Computed values

compound & space group & system & method & remark & result & lab value \\
\hline
orthorhombic AlN$_4$Sc$_2$Y & Pmmm & - & SevenNet-0 (machine-learned potential) & - & frequency of the lowest Γ-point optical mode (negative values denote imaginary frequencies) -225.3 cm⁻¹ & - \\
tetragonal AgAl$_2$Ru$_3$Ti$_2$ & I-4m2 & - & r²SCAN & - & crystallographic density D$_x$ 8.120 g/cm^3; mean nearest-neighbor separation 2.630 Å; a-axis lattice constant 4.319 Å; c lattice constant 12.30 Å; Ag-site bond length averaged over the 8 nearest neighbours 2.686 Å & - \\
rhombohedral AsP$_3$ & R3 & - & GGA-PBEsol & - & theoretical minimum direct band gap 1.111 eV & - \\
tetragonal BaS$_4$Sr$_3$ & P4/mmm & - & rSCAN & - & V/N 29 Å³ per atom & - \\
Zr3SiSe & Cmcm & - & OFR2 & - & density of electronic states g(E) within roughly 0.2 eV on either side of the Fermi level 0.528 states/eV per atom & - \\
Ag4 S1 Se1 Te4 Ti2 & Cm & - & r2SCAN+SOC & - & E$_{form}$ -0.5 eV/atom & - \\
Sr2Rh3Zn & R-3m & - & AM05+SOC & - & density of electronic states g(E) within roughly 0.2 eV on either side of the Fermi level 0.894 states/eV per atom & - \\
tetragonal CdHg$_2$Se$_5$Zn$_2$ & I-4m2 & (001) plane strained biaxially by -1% & CAM-B3LYP & - & theoretical band gap 3.2 eV & - \\
orthorhombic GaGe$_3$Ti$_2$ & Amm2 & (001) plane strained biaxially by +0.8% & r²SCAN & - & frequency of the lowest Γ-point optical mode (negative values denote imaginary frequencies) 100.8 cm⁻¹ & - \\
CaHfO3 & C2/m & - & r²SCAN & - & E$_{form}$ -3.6 eV/atom & CaHfO3 (Pnma): formation enthalpy -433 kcal/mol (298 K) \\
tetragonal Cd$_2$SSe & P-4m2 & (110) plane strained biaxially by +3% & PET-OMAD-S (machine-learned potential) & - & V/N 27 Å³ per atom & - \\
cubic Ir$_7$Ti & Fm-3m & - & PBEsol+SOC & - & density of electronic states g(E) within roughly 0.2 eV on either side of the Fermi level 0.683 states/eV per atom & - \\
MoVIr2 & P4/mmm & - & TM & - & V/N 14 Å³ per atom & - \\
tetragonal AlIn$_5$Ni$_2$Ru$_4$ & I4/mmm & - & r²SCAN & without LO-TO splitting & highest optical phonon frequency at Γ 264 cm⁻¹ & - \\
trigonal KRhTe$_2$ & P-3m1 & - & PET-MAD-S 1.6 (machine-learned potential) & - & C$_{44}$ 22.26 GPa; polycrystalline Poisson's ratio ν (Hill average) 0.276; longitudinal sound velocity v$_l$ (polycrystalline) 3.579 km/s; v$_t$ (polycrystal) 1.990 km/s; Debye temperature from elastic constants 217.3 K & - \\
monoclinic As$_3$Cl$_2$ISr$_6$ & C2/m & - & MACE-MPA-0 (machine-learned potential) & - & v$_t$ (polycrystal) 2.064 km/s; Debye temperature from elastic constants 211.3 K & - \\